Simulation summary

CuInCl4 [I-4, #82]; DFT (PBEsol) (remark: without LO-TO splitting); ω_max(Γ) 307 cm^-1
TiAg3 [P6_3/mmc, #194], +2% isotropic strain within the (0001) plane; DFT (r2SCAN) (remark: doubtful; without LO-TO splitting); ω_max(Γ) 204 cm^-1
YBiO4 [P2/c, #13]; DFT (PBEsol) (remark: without LO-TO splitting); ω_max(Γ) 614 cm^-1
Ba3SrSn2S8 [C2, #5]; DFT (r2SCAN) (remark: without LO-TO splitting); ω_max(Γ) 355 cm^-1
InGa2AlSb4 [I-4, #82]; PET-OMat-S (machine-learned potential) (remark: without LO-TO splitting); ω_max(Γ) 287 cm^-1
Cu2HgTiSSe3 [Cm, #8], shear strain of +3% between the [001] and [010] directions; DFT (r2SCAN) (remark: without LO-TO splitting); ω_max(Γ) 391 cm^-1
LaCoSi [I4_1md, #109]; DFT (PBEsol) (remark: without LO-TO splitting); ω_max(Γ) 334 cm^-1
CuNb5 [Cmmm, #65]; PET-OMat-S (machine-learned potential) (remark: without LO-TO splitting); ω_max(Γ) 214 cm^-1